At the rev-vdW-DF2//r²SCAN+rVV10 level, the reaction O-H* + Si(OMe)4 → O-Si(OMe)3* + MeOH (first ligand exchange) on α-cristobalite SiO2(101) with a single-silanol surface concentration of 4.9 × 10¹⁴ cm⁻² (calculated in a cell of 1.63 square nanometers) (remark: not checked against measurements) shows an initial-state adsorption energy ΔE_ads (negative if energetically favourable) of -1.02 eV, an energy of reaction ΔEr (reactants and products both separated) of -0.64 eV, an E(separated products) − E(separated reactants) at the best site found of -0.80 eV, a net energy change for adsorption plus surface reaction, starting from separated reactants and excluding product desorption of -0.83 eV and a volatile by-product desorption energy of 0.19 eV.